First-principles data

orthorhombic W8Mo2N11 (space group Cmmm, no. 65) by r2SCAN -> density 12.49 g/cm³, cohesive energy 6.48 eV/atom, states at Fermi level 0.253 per eV per atom
monoclinic OsSbSe (space group P21/c, no. 14) by r²SCAN+rVV10 -> density 10.82 g/cm³, energy above competing phases -70 meV/atom, cohesive energy 4.89 eV/atom; vs measured: density = 10.89 g/cm³ (arsenopyrite type, 298 K, X-ray density)